Formula  Space group  System  Functional  Remark  Surface formation energy [J m-2]
FeCo(112̄0) surface  No. 166  t_film = 8.7 Å  EAM (force field)  -  2.02
rutile ruthenia(001) surface  -  t_film = 4.6 Å  r²SCAN+rVV10  doubtful: it includes the strain energy of another functional's geometry  2.53
Nb₃Te₄(0001) surface  No. 176  t_film = 7.3 Å  PBE  -  0.78
MoW₂Si₆(001) surface  No. 12  t_film = 4.5 Å  MACE-MPA-0 (machine-learned potential)  -  2.34
Pb5Se3Te2  C2/m  (100) surface, 12.9 Å film  MACE-MPA-0 (machine-learned potential)  -  0.26
TlAlPAs  P3m1  (11-20) surface, 12.3 Å film  r2SCAN  -  0.41
Be₂CaGe₂(100) surface  No. 129  t_film = 10.1 Å  PBEsol+D3(BJ)  doubtful: it includes the strain energy of another functional's geometry  1.48
ScCsF₄(100) surface  No. 119  t_film = 8.1 Å  PBE  doubtful: it includes the strain energy of another functional's geometry  -0.06